DFT results

1. HfSSe, nanosheet: DFT-LDA calculated smallest direct gap 0.495 eV
2. lanthanum yttrium oxide (LaYO3) (space group No. 156): TPSS (remark: doubtful) hole mass (harmonic mean over directions) 1.162 m_e